First-principles data

When neutral interstitial Ag (Ag_i) in Au8AgIn2 (space group Immm, #71) (pure-element reservoirs, 33-atom supercell) is calculated with PET-MAD-S 1.6 (machine-learned potential), the energy of formation is 0.23 eV.

We ran rev-vdW-DF2 on Mg4Pt2PdAu (space group R-3m) and found that its density of states N(E) averaged over approximately EF ± 0.4 eV is 0.333 states/eV per atom.

When Ca2MgCu4 (space group I4/mcm) is calculated with DFT (PBEsol), the calculated band-gap energy is 0.00 eV.

We ran r2SCAN+D3(BJ)-ATM on a neutral Cd vacancy (site 1 of 3) in MgCd3S3Se (space group Pm) (32-atom cell) (remark: doubtful: the moment doesn't fit the electron count, so bands are partly filled on this k-mesh) and found that its total magnetization of the cell is 1.893 μ_B and its highest spin magnetic moment among all atomic sites is 0.340 μ_B.

We ran MACE-MPA-0 (machine-learned potential) on the IrZn2Ge(0001) surface (space group P63/mmc, #194) (film 4.1 angstroms in thickness) and found that its surface energy σ is 1.13 J/m^2.

We ran DFT (r2SCAN) on the TiNbSi4(100) surface (space group C2/m, #12) (film 6.8 angstroms in thickness) and found that its mean nearest-neighbour distance is 2.554 Å, its z_max − z_min of the slab's atomic positions is 5.193 Å and its shortest nearest-neighbor distance is 2.495 Å.

We ran DFT (LDA) on the (10-10) surface of ReB2-type WB2 (space group P63/mmc) (10.1 Å film) and found that its electron work function is 4.71 eV.

We ran hybrid DFT (HSE06) on TiNi2ZnAl4 (space group I4/mmm, #139) and found that its density of states N(E) averaged over approximately EF ± 0.4 eV is 0.316 states/eV per atom.

When the MgAuZn2(100) surface (space group I4/mmm, #139) (film 10.1 angstroms in thickness) is calculated with hybrid DFT (HSE06), the electron work function is 4.15 eV.

We ran DFT (r2SCAN) on a P dopant on an O site (P_O) (next to 2 Ta) in Ba2TaRuO6 (space group P4/mmm, #123) (substitution level 1/24) and found that its density of states N(E) averaged over approximately EF ± 0.4 eV is 0.240 states/eV per atom, its electron spin polarization in an energy window around EF is -65.50 %, its total magnetization of the cell is 5 μ_B and its highest spin magnetic moment among all atomic sites is 0.805 μ_B.

When the MnFe7(100) surface (space group Cmmm, #65) (film 5.6 angstroms in thickness) is calculated with HSE12s, the density of states N(E) averaged over approximately EF ± 0.2 eV is 0.242 states/eV per atom, the electron spin polarization in an energy window around EF is -2.80 % and the highest spin magnetic moment among all atomic sites is 4.245 μ_B.

We ran hybrid DFT (HSE06) on YInSnBr6 (space group P312, #149) and found that its calculated min. direct gap is 3.544 eV.

When the Mg5In(10-10) surface (space group R32, #155) (film 6.3 angstroms in thickness) is calculated with DFT (r2SCAN) (remark: doubtful), the density of states N(E) averaged over approximately EF ± 0.2 eV is 0.465 states/eV per atom.

When the Au5Zn2(001) surface (space group C2/c, #15) (film 3.7 angstroms in thickness) is calculated with DFT (r2SCAN), the density of states N(E) averaged over approximately EF ± 0.2 eV is 0.285 states/eV per atom.

We ran hybrid DFT (HSE06) on the (11-20) surface of Ti4SnPN2 (space group P-6m2) (4.7 Å film) (remark: doubtful: it includes the strain energy of another functional's geometry) and found that its surface energy σ is 1.74 J/m^2.

When MgTaRh2 (space group P4/mmm, #123) is calculated with PBEsol+SOC, the density of states N(E) averaged over approximately EF ± 0.2 eV is 0.745 states/eV per atom, the average vF is 3.744 10⁵ m/s, the arithmetic mean of the Voigt and Reuss shear moduli is 55.74 GPa, the Young's modulus (Voigt–Reuss–Hill average) is 146.4 GPa, the elastic constant C11 is 186.7 GPa and the elastic constant C12 is 90.65 GPa.

We ran SevenNet-l3i5 (machine-learned potential) on YLuH2O2S2 (space group Pm, #6) and found that its arithmetic mean of the Voigt and Reuss shear moduli is 28.20 GPa, its Young's modulus (Voigt–Reuss–Hill average) is 73.95 GPa, its maximum phonon frequency at Γ (simulation cell) is 3614 1/cm, its YHOS–LuHOS mixing energy (P21/m endmembers as reference) is 1.431 meV atom⁻¹, its ν (Hill average) is 0.311 and its isotropic aggregate VP is 4.572 km s⁻¹.

When rock-salt PrO is calculated with DFT (r2SCAN), the density of states N(E) averaged over approximately EF ± 0.4 eV is 1.782 states/eV per atom, the electron spin polarization in an energy window around EF is 83.13 % and the highest spin magnetic moment among all atomic sites is 2.228 μ_B.

When a neutral Bi-on-Te antisite defect (Bi_Te) in La2BiSbTe2 (space group P-4m2, #115) (24-atom supercell) is calculated with r2SCAN+D3(BJ)-ATM (remark: doubtful: the moment doesn't fit the electron count, so bands are partly filled on this k-mesh), the total magnetization of the cell is 0.660 μ_B and the highest spin magnetic moment among all atomic sites is 0.274 μ_B.

When HAlSO5 (space group C2/c, #15) is calculated with DFT (PBEsol), the calculated maximum bandgap in the neighbourhood of the Fermi energy is 5.808 eV and the calculated E_LUMO − E_HOMO is 5.808 eV.

We ran r2SCAN+SOC on a neutral Ta monovacancy (V_Ta) in Ti5TaIn4 (space group P4/mmm, #123) (pure-element reservoirs, 40-atom supercell) (remark: doubtful: it includes the strain energy of another functional's geometry) and found that its energy of formation is 2.48 eV.

When a neutral In monovacancy (V_In) in ordered Hf0.5Ti0.5In0.5Al0.5 (space group P4mm, #99) (pure-element reservoirs, 32-atom supercell) is calculated with hybrid DFT (HSE06) (remark: doubtful: it includes the strain energy of another functional's geometry), the energy of formation is 2.40 eV.

When a P dopant on an O site (P_O) (next to 2 Al) in Sr3Al2O6 (space group I4/mmm, #139) (substitution level 1/24) is calculated with vdW-DF (remark: doubtful: it includes the strain energy of another functional's geometry), the energy of substitution is 7.48 eV.

We ran M06-SX on neutral interstitial Te (Te_i) in Cd6ZnSe3Te4 (space group P1, #1) (28-atom supercell) and found that its calculated maximum bandgap in the neighbourhood of the Fermi energy is 1.294 eV and its calculated E_LUMO − E_HOMO is 1.294 eV.

When the LaCo2Ga5(100) surface (space group Immm, #71) (film 7.9 angstroms in thickness) is calculated with DFT (PBEsol), the calculated band-gap energy is 0.00 eV.

When La4Ni3Bi8 (space group P-4m2, #115) is calculated with DFT (LDA), the density of states N(E) averaged over approximately EF ± 0.4 eV is 0.668 states/eV per atom.

We ran hybrid DFT (HSE06) on the LaFeIrSi2(100) surface (space group I-4m2, #119) (film 12.2 angstroms in thickness) and found that its net magnetic moment μ is 0.49 μB/atom.

When Ag2Co6CuIrAl6 (space group I4mm, #107) is calculated with AM05, the density of states N(E) averaged over approximately EF ± 0.4 eV is 0.841 states/eV per atom, the electron spin polarization in an energy window around EF is -47.05 % and the highest spin magnetic moment among all atomic sites is 1.645 μ_B.

We ran DFT (r2SCAN) on a (001) surface slab of TlCO2H (ca. 9 Å thick, outermost oxygen exchanged for sulfur) and found that its conduction band minimum below the vacuum level is 3.57 eV.

When the Cu2HgGeS2Se2(110) surface (space group Fmm2, #42) (film 14.0 angstroms in thickness) is calculated with HSE12, the conduction band minimum below the vacuum level is 4.78 eV.

We ran PBEsol+DMFT on Cu6SnO8 (space group Fm-3m, #225) and found that its long-time d-shell moment in the paramagnet (maximum over sites) is 0.811 μ_B and its instantaneous d-shell moment (maximum over sites) is 0.927 μ_B.

When the (11-20) surface of MgLu2TiO6 (space group R-3) (5.4 Å film) is calculated with hybrid DFT (HSE06), the calculated band-gap energy is 5.01 eV.